Computed values

Experiment gives O2Si (amorphous) a shear modulus of 32 GPa (293 K) and a Young's modulus of 75 GPa (fibre). With DFT (PBEsol), we obtain for beta-cristobalite O2Si [I-42d, no. 122] a hole mass (harmonic mean over directions) of 3.374 m_e, a shear modulus (Hill average) of 29.05 GPa, a Young's modulus (Hill average) of 61.42 GPa, an elastic constant C11 of 82.80 GPa and an elastic constant C12 of -39.10 GPa.

Calculations on GeSi3 [P3m1, no. 156] with SCAN yield a hole mass (harmonic mean over directions) of 0.218 m_e.

With r2SCAN+D4, we obtain for ClLaO [P4/nmm, no. 129] (under 4.5 GPa) (remark: doubtful) a hole mass (harmonic mean over directions) of 1.521 m_e.

With r2SCAN meta-GGA, we obtain for K2Te [Fm-3m, no. 225] (+2% [001] uniaxial strain) (remark: doubtful) a hole mass (harmonic mean over directions) of 2.567 m_e.

Calculations on C2HfSi [P3m1, no. 156] (+2% [1-100] uniaxial strain) with DFT-LDA (remark: doubtful) yield a hole mass (harmonic mean over directions) of 1.615 m_e.

Calculations on AlGaP2 [P-4m2, no. 115] ((001) in-plane biaxial strain of +2%) with DFT (PBEsol) yield a hole mass (harmonic mean over directions) of 0.294 m_e, a shear modulus (Hill average) of 48.39 GPa, a Young's modulus (Hill average) of 120.6 GPa, an elastic constant C11 of 150.3 GPa and an elastic constant C12 of 30.35 GPa.

As measured, unstrained SiC (3C, F-43m) has a hole mass of 0.45 m_e. Calculations on 3C-SiC [F-43m] (-0.5% biaxial strain in the (001) plane) with DFT (PBE) yield a hole mass (harmonic mean over directions) of 0.494 m_e, an energy relative to the unstrained cell of 0.767 meV/atom and a mean in-plane stress, positive in tension of -2.171 GPa.

Calculations on tetragonal AuCl3Cs perovskite [I4/mmm, no. 139] with r2SCAN+D4 yield a hole mass (harmonic mean over directions) of 0.203 m_e.

With r2SCAN meta-GGA, we obtain for Al2AsP [P3m1, no. 156] (biaxially strained by +2.4% in the (11-20) plane, cell otherwise fixed) a hole mass (harmonic mean over directions) of 0.338 m_e, an energy relative to the unstrained cell of 15.03 meV/atom and a mean in-plane stress, positive in tension of 4.410 GPa.

With DFT (PBE), we obtain for cristobalite-type BAsO4 [I-4] (at 6 GPa) (remark: doubtful) a hole mass (harmonic mean over directions) of 3.096 m_e.

Calculations on zinc-blende AlP [F-43m, no. 216] (under 4 GPa) with rSCAN yield a hole mass (harmonic mean over directions) of 0.370 m_e.

Calculations on N3Na [R-3m, no. 166] (under 7.5 GPa) with mBJ yield a hole mass (harmonic mean over directions) of 2.124 m_e.